DFT results

Q: What does HSE06 on r2SCAN geometries give for an O atom (neighbours Ga at 1.87 Å (which has 4 O), Zn at 1.89 Å (4 O), Zn at 1.94 Å (4 O); 2.39 Å from the defect) at interstitial H (charge 0; as H on metal; nearest metals Zn at 1.8 Å, Ga at 2.2 Å, Zn at 2.4 Å, Zn at 2.6 Å and Ga at 2.7 Å) in amorphous InGaZnO4 quenched at 3 K/ps (remark: a learned potential made the glass; this form is never the stable one in HSE06)?
A: The s-like net spin within the atom's PAW radius is 0.004 electrons and the spin-up minus spin-down p occupancy of the atom's PAW sphere is 0.124 electrons.